First-principles data

With PBEsol, we obtain for PdCuSb2 (P-3m1) a lowest Γ-point phonon frequency excluding acoustic modes (imaginary reported as negative) of 93.05 cm^-1, a phonon resistivity ρph perpendicular to c at room temperature of 10.95 μΩ·cm, a phonon resistivity ρph parallel to c at room temperature of 15.32 μΩ·cm, a total EPC strength λ of 0.456 and an electronic mean free path at room temperature of 9.084 nm.
With MACE-MPA-0 (machine-learned potential), we obtain for Al4GaInPd4 (C2/m) (9 GPa) a lowest Γ-point phonon frequency excluding acoustic modes (imaginary reported as negative) of 44.52 cm^-1.
With r2SCAN, we obtain for MgCu2GeTe4 (I-42m) (+3% biaxial strain in the (001) plane) a lowest Γ-point phonon frequency excluding acoustic modes (imaginary reported as negative) of 50.85 cm^-1.
Calculations on ordered Sn0.75Ge0.25Se (Pm) (uniaxial [010] strain of -0.75%) with r2SCAN+rVV10 yield a lowest Γ-point phonon frequency excluding acoustic modes (imaginary reported as negative) of 34.39 cm^-1.